Calculated properties

freestanding (100)-oriented tetragonal HfO2 (P42/nmc) thin film with a thickness of 8 cation layers, indexing cell 3.6 Å × 3.6 Å × 5.2 Å, H2O uptake of 1 per 37 Å² per side
functional: one-shot HSE06 on r²SCAN+rVV10 orbitals and geometries
remark: the same calculation in r2SCAN+rVV10 missed its lab check; it may have no barrier to the lower form; only metastable
E_surf (mean of both faces, relative to the crystal and free H2O at 0 K): 0.63 J m-2

methylated amorphous SiO2 with 2.8 Si-CH3/nm² and 1.4 OH/nm² (model of SiOCH), reaction [C2H3O2]* + MoO2Cl2 → Cl* + [C2H3O2]MoO2Cl at a full inhibitor layer of acetic acid (bound by AcOH + OH* → C2H3O2* + H2O; 0.7 per nm²), in-plane cell area 1.45 nm²
functional: optB88-vdW//r²SCAN+rVV10
remark: not checked against measurements; one patch of a glass that a learned potential made; the slab may have a lower form
reaction energy from the separated reactants to the adsorbed products: -0.55 eV
reaction energy between isolated reactants and isolated products: 0.30 eV

a-Ta2O5 with an OH site density of 4.7 sites/nm², reaction O-H* + HfCpCl3 → O-Hf(C5H5)Cl2* + HCl (HfCpCl3 = trichloro(cyclopentadienyl)hafnium), in-plane cell area 1.27 nm²
functional: HSE06-D3(BJ)//r²SCAN+rVV10
remark: r2SCAN+rVV10 missed its lab check on barriers; includes a surface proton's move; one patch of a glass that a learned potential made; other bonds change too; the slab has a lower form
activation energy from the adsorbed state: 0.96 eV

Pt2CuIn [P4/mmm]
functional: r²SCAN + Boltzmann transport
remark: this method missed its lab check
phonon-limited electrical resistivity along a at 295 K: 8.86 uOhm cm
electron-phonon resistivity at 295 K along [001]: 5.23 uOhm cm
direction-averaged phonon-limited resistivity at 295 K: 7.19 uOhm cm

gaseous WCp(NO)⁻, quartet, anion of: (cyclopentadienyl)(nitrosyl)tungsten
functional: ωB97M-V//ωB97X-D3(BJ)
relative electronic energy of the doublet state (quartet = 0): 0.29 eV

0.5 ML O(3-fold hollow)/Mo(110)-(2×1), surface Mo atom (bonded to 2 O and 10 Mo, and to F of the adsorbate; 1.1 Å below the adsorbate-free surface's top heavy atom) beside the adsorbed product of the step WF6 → WF5* + F*, surface coverage 0.89 nm⁻²
functional: PBEsol ΔSCF on r²SCAN+rVV10 geometries
remark: its lab check passed, but had no case like this; the product may have lower forms
BE(Mo 3d5/2) relative to the Fermi edge with single-line experimental calibration: 228.33 eV
binding energy offset of the molybdenum 3d5/2 photoemission peak from the substrate's own peak: 0.43 eV

dissociation of adsorbed HCN into adsorbed CH and adsorbed N on the N/Ti-terminated (100) surface of TiN
functional: harmonic transition-state theory on r²SCAN+rVV10//rev-vdW-DF2
remark: the same calculation in rev-vdW-DF2 missed its lab check on barriers
log10(k1/s⁻¹), forward step, T = 200 °C: -15.6
log10(k1/s⁻¹), forward step, T = 300 °C: -10.7
log10(k1/s⁻¹), forward step, T = 400 °C: -7.3
log10 of the reverse reaction rate per site in s⁻¹ at unit coverages and 300 °C: 5.1
common logarithm of the reaction probability per molecule striking the surface from the gas at 300 °C: -19.6

galena (lead sulfide) [#225], Ta at an interstitial site
functional: HSE06
remark: a lower state may be missing; a further charge may be stable; this method missed its lab check
upper limit of the stable charge-state range: 5 e
minimum stable charge state: 0.00 e